Computed values

At the DFT (PBEsol) level, randomly placed Cl atoms on Co sites in CoSi₂ [No. 225] (2.9 per 100 lattice sites, or 9% of the Co sites) (remark: many defects may have changed form on relaxing) shows a density of 4.84 g/cm³ and a volume change from the perfect crystal with as many sites (uncertain by 0.5 points or more) of 3.4 %.
According to harmonic transition-state theory on rev-vdW-DF2, *RhCl(CO)₂ → *Rh(CO)₂ + *Cl over Rh(111) (remark: this method missed its lab check on barriers; a ligand is bound by another atom than usual) has a log10 of the backward rate constant in s⁻¹ (300 °C, per site at unit coverages) of 8.9.
At the r2SCAN meta-GGA level, a Si substitutional on Al in alpha-Al₂O₃ (net spin 1 μB at charge -2 and 0 μB at charge -3) (remark: one vibration describes it poorly; one charge would lose its carrier to a band; such barriers missed their lab check, and real ones can be far lower) shows a classical capture barrier from the configuration-coordinate curves (electron capture at charge -2) of 0.79 eV.
At the harmonic transition-state theory on r2SCAN+rVV10//rev-vdW-DF2 level, the reaction CH3CH2I* → CH2CH2I* + H* on Ir(111) precovered with 2.9 PF3 per nm² (1.03 nm² cell) (remark: the same calculation in rev-vdW-DF2 missed its lab check on clean surfaces' barriers; any barrier to entering the layer is left out) shows a log10 of the reaction probability per collision from the gas (300 °C, if the layer doesn't block it) of -0.2.
According to r2SCAN+rVV10, a freestanding HfO₂ membrane with (010) faces and 6 cation layers, derived from the polar oIII polymorph (Pca2_1) (polar axis c, 2×1 cell, bare, doped with 1 Ti for Hf per 53 Å² cell, dopants in the outermost cation layer at the face with the higher vacuum level before doping) (remark: not checked against measurements) has a mean change on doping in the bond vectors of cation layer 1 (counted from the face with the higher vacuum level before doping) of 0.10 Å, a mean change on doping in the bond vectors of cation layer 2 (counted from the face with the higher vacuum level before doping) of 0.04 Å, a mean change on doping in the bond vectors of cation layer 3 (counted from the face with the higher vacuum level before doping) of 0.01 Å, a mean change on doping in the bond vectors of cation layer 4 (counted from the face with the higher vacuum level before doping) of 0.00 Å, a mean change on doping in the bond vectors of cation layer 5 (counted from the face with the higher vacuum level before doping) of 0.00 Å and a mean change on doping in the bond vectors of cation layer 6 (counted from the face with the higher vacuum level before doping) of 0.00 Å.
At the r2SCAN ΔSCF on r2SCAN+rVV10 geometries level, a C atom (in a molecule with no bond to the surface; bonded to 3 H and Hf; one of 2 alike) of intact adsorbed HfCp2Me2 on α-cristobalite SiO₂ (101) with silanol number αOH = 4.9 nm⁻² (single silanols) (coverage 0.61 per nm²) (remark: its lab check passed, but had no case like this) shows a core-level C 1s binding energy (from the vacuum level of the adsorbate-free surface, calibrated to one measured line) of 288.17 eV.
According to harmonic transition-state theory on rev-vdW-DF2, the surface reaction Nb(CH₃)₃Cl₂* → Nb(CH₂)(CH₃)₂Cl₂* + H* on silicon-terminated NbSi₂(101̄2) precovered with 6.5 CH₃/nm² (1.53 nm² cell) (remark: this method missed its lab check on clean surfaces' barriers; the surface itself rearranges; the barrier may be far too high, as the path may not begin at the reactant's lowest pose; the saddle has no imaginary mode on a rigid slab; the layer rearranges into a higher form than its reference, and a lower one may exist; may include a further rebuilding of the surface; may be too fast, as any rise to the separated fragments isn't counted) has a log10 of the forward rate constant in s⁻¹ (200 °C) of -2.1, a log10 of the forward rate constant in s⁻¹ (300 °C) of -0.4 and a log10 of the forward rate constant in s⁻¹ (400 °C) of 0.8.
At the HSE06 hybrid DFT level, F_O in a-In₂O₃ (at an O site originally bonded to In at 2.12 Å, In at 2.12 Å, In at 2.18 Å, In at 2.25 Å) (remark: a learned potential made the glass; not checked against measurements; one site in one model; one of its charges may have a lower form; the ion has left its site, so it's more like an interstitial near a neutral vacancy) shows a transition level below conduction band (+1/-1) of -1.60 eV.
According to HISS, a near-interface O vacancy with added NH, for a-Al₂O₃ on a-In₃GaZn₂O₈ (0.4 Å into the amorphous In3GaZn2O8 from interface 1) (remark: one site in one model; shallow levels aren't counted; the passivant doesn't stay bonded at the defect; includes a wider rearrangement of the stack; a more oxidized form may be more stable) has a stable charge with the Fermi level at the VBM of amorphous In3GaZn2O8 of 6 e.
According to binary-encounter-Bethe (BEB) theory on G0W0 levels//ωB97X-D3(BJ), gaseous SiF3(OMe) (name: trifluoro(methoxy)silane) (remark: not checked against measurements) has a total electron-impact ionization cross section at 200 eV of 8.67 Å², a total electron-impact ionization cross section at 500 eV of 5.58 Å² and a total electron-impact ionization cross section at 1000 eV of 3.51 Å².
According to HSE06-D3(BJ)//r2SCAN+rVV10, the reaction O-Hf(C5H5)(NMe2)2* + H2O → O-Hf(C5H5)(NMe2)(OH)* + HNMe2 (co-reactant's ligand exchange; following O-H* + HfCp(NMe2)3 → O-Hf(C5H5)(NMe2)2* + HNMe2; the grafted Hf is bonded to one O of the surface) on a-Ta₂O₅ surface, OH coverage 4.7 nm⁻² (1.27 nm² cell) (remark: r2SCAN+rVV10 missed its lab check on barriers; a higher saddle may lie on the way; a lower path may exist; one patch of a glass that a learned potential made; other bonds change too; the barrier may be largely the molecule's release from another site; the path ends above the lowest product, and the step's own rise may be far lower; the starting surface has a lower form) has an overall barrier (largest rise from any state to a later one, desorption included) of 1.24 eV.
At the HSE06 hybrid DFT level, Si on C's site near the interface of SiO2 on 4H-SiC(11-20) (6.8 Å into the 4H-SiC from interface 1, at a site bonded to 4 Si) (remark: one site in one model) shows a net spin moment (charge state +2) of 2 μB, a length of the Si atom's shortest bond, to Si (charge state +2) of 2.175 Å, an intrinsic atomic orbital (IAO) charge of the Si atom (charge state +2) of 0.01 e and a largest Hirshfeld spin of one atom, on Si (charge state +2) of 0.45 μB.
At the DFT-LDA level, the tetragonal (P42/nmc) phase of HfO₂ doped with Gd on 12.5% of cation sites, with 3.12% of the O sites vacant for charge compensation (clamped to the polar phase's (111) plane at 0% biaxial strain, in its own lowest orientation, one quasi-random Hf28Gd4O62 cell) (remark: not checked against measurements; the tetragonal cell is distorted, and is tetragonal only on average) shows a mean optical permittivity of 5.08.
At the level of a mean-field microkinetic model on r2SCAN+rVV10//rev-vdW-DF2 (worse than guessing on published processes), thermal ALD of MoSi₂ on the Si-terminated (112) face of MoSi₂ in its tetragonal structure (MoF₅ pulse then SiH₄ pulse) (doses: 10 Pa for 2 s then 100 Pa for 10 s, with 5 s purges) (remark: this model missed its lab check; growth from the precursor alone may be false; saturation is unsure, as dense layers rebuild the surface; unlimited, CVD-like growth from an endless supply of gas, off the film's composition; the outcome rests on a by-product's vapour pressure, which is very unsure) shows a net Si growth per cycle (200 °C) of 0.0052 atoms/nm².
At the PBE0-D3(BJ) on r2SCAN+rVV10 geometries level, the reaction La-O + NH3 → La-NH2 + H-O of one molecule with one La-O bond in amorphous La2Hf2O7 (at one 2.41 Å bond picked for a low transition state and for a low product, with the attacked La bonded to 6 O, and the leaving O to 1 Hf and 2 La at angles of 86° and 117° to the bond) (remark: barely checked against measurements; a learned potential made the glass; other bonds change too; probably about 0.2 eV too low, to judge by coupled cluster on molecules; the search is unsure in glasses with a metal; next to no barrier is left with zero-point energy) shows an activation barrier (from the molecule's lowest state beside the bond) of 0.16 eV.
According to r2SCAN+rVV10, the etch step Cl2(g) → Cl (on 1 Hf and 1 O) + Cl (on 2 Hf), with the surface's Hf-O formed, and Hf-O parted (Cl2 breaking its Cl-Cl bond) on pristine monoclinic HfO₂(001) (1.06 nm² cell) (remark: the saddle covers only a later part of the step; the saddle may be that of another motion; the surface is metastable, as it has a lower form) has a Bader charge of the reacting Hf atom at the transition state of 2.65 e and a Bader charge of the reacting O atom at the transition state of -0.93 e.
According to HSE06 hybrid DFT, a Mo substitutional on Ti in rutile TiO₂ (charge +1, spin 1/2, about Cs symmetry, nucleus: O with 2 Ti at 1.95 to 2.01 Å and 1 Mo at 1.98 Å, 1.98 Å from the atom with the most spin, mean of 2 alike) (remark: its structure isn't quite that of the measured centre) has a principal ¹⁷O hyperfine value (smallest in size) of 7.39 MHz, a principal ¹⁷O hyperfine value (middle in size) of 9.89 MHz, a principal ¹⁷O hyperfine value (largest in size) of -11.4 MHz and a core-polarization part of the isotropic ¹⁷O hyperfine coupling of 2.90 MHz.
At the B3LYP-D4/C-PCM level, the intermediate in the aqueous oxidation of the Ge-Ge bond of GeH2(OH)-GeH3 (a cluster model of germanium) by H2O2 with HF (3 further explicit waters, etchant at 1 mol/L, its parts already together, multistep oxidation; at this point: adduct) shows a Ge-Ge distance (bond to the leaving group) of 2.436 Å.
According to r2SCAN meta-GGA, an O vacancy with added F near the interface of Si4O5N2 on Si(001) (1.5 Å into the amorphous Si4O5N2 from interface 1) (remark: one site in one model; a metastable level in HSE06; the passivant doesn't stay bonded at the defect; its rebonding leaves an atom further out short of a bond; the same calculation in HSE06 missed its lab check) has a transition level above valence band of Si (+1/0) of 0.75 eV and a transition level above valence band of Si (0/-1) of 0.23 eV.
According to binary-encounter-Bethe (BEB) theory on Hartree-Fock orbitals with an ωB97M-V threshold, gaseous Sc(NH2)(NEtMe)2 (name: amidobis(ethylmethylamido)scandium) (remark: not checked against measurements) has an electron-impact ionization rate coefficient (Maxwellian electrons, kT = 2 eV) of 9.9e-16 m³/s, an electron-impact ionization rate coefficient (Maxwellian electrons, kT = 3 eV) of 6.5e-15 m³/s, an electron-impact ionization rate coefficient (Maxwellian electrons, kT = 5 eV) of 3.7e-14 m³/s and an electron-impact ionization rate coefficient (Maxwellian electrons, kT = 10 eV) of 1.9e-13 m³/s.
According to LAK on r2SCAN geometries, an O atom (bonded to 2 In, 1 Ga and 1 Zn at 1.88 to 2.44 Å) in amorphous multicomponent oxide with In, Ga and Zn cations in a mole ratio of 3:2:1 (defect-free, quenched sample 5) (remark: such values missed their lab check; a learned potential made the glass) has a quadrupole coupling C_Q of ¹⁷O of -3.33 MHz.
At the LAK on r2SCAN geometries level, an In atom (bonded to 6 O at 2.12 to 2.22 Å) in amorphous multicomponent oxide with In, Ga and Zn cations in a mole ratio of 10:1:1 (defect-free, quenched sample 7) (remark: such values missed their lab check, which had only other elements; a learned potential made the glass) shows a quadrupole coupling C_Q of ¹¹⁵In of 71 MHz.
According to HISS, an As vacancy defect paired with a Si substitutional on As in zinc blende GaAs (net spin 1 μB at charge -1 and 0 μB at charge -2, in a metastable form at charge -1) (remark: one charge is never the lowest (negative U); the pair isn't bound at some charges; one vibration describes it poorly; such values missed their lab check) has a Huang Rhys factor (charge -1, from the geometry of charge -2) of 69, an effective phonon energy (charge -1, along the -1/-2 configuration coordinate) of 11 meV, a Huang Rhys factor (charge -2, from the geometry of charge -1) of 42, an effective phonon energy (charge -2, along the -1/-2 configuration coordinate) of 13 meV and an emission width at 0 K (hole capture at charge -2) of 0.11 eV.
At the HSE06 hybrid DFT level, a Li substitutional on Al paired with a Ga substitutional on Al in w-AlN (charge -1, spin 1/2, about Cs symmetry, nucleus: Li with 4 N at 1.95 to 2.36 Å, part of the defect, 2.36 Å from the atom with the most spin) shows a net p spin on the atom (in its PAW sphere) of 0.001 electrons.